[G0W0 with spin-orbit coupling] monoclinic Li₄TlBiO₆ (No. 13): calculated energy gap = 1.65 eV